Simulation summary

When Cs2MnI6 [Fm-3m] is calculated with HSE06 (remark: doubtful: it includes the strain energy of another functional's geometry), the E_form is -1.07 eV atom⁻¹.

We ran PBEsol on BaSrZr2O6 [Amm2] and found that its E_form is -3.39 eV atom⁻¹.

We ran PBEsol on Pd12In3Sn [P4/mmm, No. 123] and found that its E_form is -0.47 eV atom⁻¹.

We ran TM on Nb10Pb7 [P-31m, No. 162] and found that its E_form is 0.23 eV atom⁻¹.

We ran r2SCAN+rVV10 on TaMo2C2 [R-3m] and found that its E_form is -0.34 eV atom⁻¹.

When Sn5C [Fmmm, No. 69] is calculated with HSE06 (remark: doubtful: it includes the strain energy of another functional's geometry), the E_form is 0.78 eV atom⁻¹.

We ran SevenNet-0 (machine-learned potential) on rubidium(I) oxide [R-3m, No. 166] and found that its E_form is -0.96 eV atom⁻¹. Experiment gives Rb2O (Fm-3m) a formation enthalpy of -82.9 kcal/mol (298 K).

When WSi [P2_13, No. 198] is calculated with PBEsol, the E_form is -0.27 eV atom⁻¹.

We ran LDA on C18H10Cl2P2 [P2_1/c, No. 14] (remark: doubtful: it includes the strain energy of another functional's geometry) and found that its E_form is 0.12 eV atom⁻¹.

We ran vdW-DF2 on BaMn2Si2 [I4/mmm] (remark: doubtful: it includes the strain energy of another functional's geometry) and found that its E_form is -0.21 eV atom⁻¹.

When AuAg4 [I4/mmm, No. 139] is calculated with PET-MAD-S 1.6 (machine-learned potential), the E_form is -0.02 eV atom⁻¹.

When CSe2 [Pbcn] is calculated with HSE06+D3(BJ) (remark: doubtful: it includes the strain energy of another functional's geometry), the E_form is 0.80 eV atom⁻¹.

We ran PET-MAD-S 1.6 (machine-learned potential) on K2NaLaF6 [P4/mcc] and found that its E_form is -3.47 eV atom⁻¹.

We ran PET-OMat-S (machine-learned potential) on Zr3TaSi2 [P-3m1] and found that its E_form is -0.49 eV atom⁻¹.

When ordered Ag2In0.5Ga0.5BS4 [C2, No. 5] is calculated with PBEsol, the E_form is -0.38 eV atom⁻¹.

When Ba3ZnSe4 [R-3c, No. 167] is calculated with PBEsol, the E_form is -1.70 eV atom⁻¹.

We ran PET-OMAD-S (machine-learned potential) on Zr5Cu3 [P4/mmm, No. 123] and found that its E_form is -0.13 eV atom⁻¹.

When CaCoSb2 [P4/nmm, No. 129] is calculated with PBEsol, the E_form is -0.49 eV atom⁻¹.

When Ag7Cd [Fm-3m, No. 225] is calculated with SevenNet-0 (machine-learned potential), the E_form is -0.03 eV atom⁻¹.

We ran optPBE-vdW on CaCoNiSn2 [I-4m2] and found that its E_form is -0.27 eV atom⁻¹.

We ran HSE06 on Mo3Co4Sn2 [P-3m1] (remark: doubtful) and found that its E_form is 0.06 eV atom⁻¹.

When Li2Pt2Ga [Immm, No. 71] is calculated with mBEEF (remark: doubtful: it includes the strain energy of another functional's geometry), the E_form is -0.70 eV atom⁻¹.

We ran PET-OMAD-S (machine-learned potential) on TaPd2Al [P6_3/mmc, No. 194] and found that its E_form is -0.51 eV atom⁻¹.

When TaNb2 [Fd-3m, No. 227] is calculated with r2SCAN (remark: doubtful: it includes the strain energy of another functional's geometry), the E_form is 0.15 eV atom⁻¹.